Calculated properties

| compound | symmetry | system | theory | result |
|---|---|---|---|---|
| Ba6Mg2MnSnMo2O18 | Immm | - | r²SCAN | density 6.38 g/cc; formation energy ΔE_cp relative to the most competing phases 36 meV/atom; atomisation energy per atom 5.56 eV/atom |
| yttrium dioxycarbonate | Cmcm | ion: Cu, by: interstitial, directions: 1 | a search for hops corrected in HSE06 (with a learned potential, which alone relaxed some or all structures) | copper interstitial migration energy along the most favorable pathway (HSE06) 0.84 eV |
| Ca3Ir2 | R-3 | compare: mixture | RPBE | volume calculated with the RPBE functional 26.09 Å3/atom; RPBE enthalpy of formation ΔH_f at 0 K -0.186 eV/atom; RPBE max. site moment 0.00 Bohr magnetons |
| CaAl3 | Pm-3m | - | r²SCAN | volume per atom 19.6 Å3/atom |
| CsInS2 | I4/mcm | - | r²SCAN+rVV10 | calculated band gap E_g 2.62 eV |
| dysprosium orthoaluminate perovskite | - | - | r²SCAN | bulk modulus K 213 GPa |
| LiTa6Nb12C15S6 | P31m | - | r²SCAN | shear modulus μ 83 GPa; Young's modulus E 204 GPa |
| YAl3S6 | P4/ncc | - | r²SCAN | ΔH_f -1.50 eV/atom |
| Sr3Cu2Mo4O16 | P-1 | - | r²SCAN+U | volume per atom 14.1 Å3/atom |
| Ag3Zn | P63/mmc | - | r²SCAN | volume per atom 16.4 Å3/atom |
| (100)-oriented ScRhTe surface | F-43m | - | r²SCAN+rVV10 | E_surf 1.40 J m-2 |
| double perovskite tricalcium tellurate | - | - | r²SCAN+rVV10 | ΔH_f -2.70 eV/atom |